CrRh4AuGa2 [P4/mmm] by r2SCAN meta-GGA => ΔE_f -0.39 eV/atom
NaBi2US6 [R3] by r2SCAN+rVV10 => ΔE_f -0.97 eV/atom
Pb3As2Te2S4 [R-3m] by r2SCAN+rVV10 => ΔE_f -0.36 eV/atom
Rb3Ce2YTe6 [C2/m] by r2SCAN+rVV10 => ΔE_f -1.66 eV/atom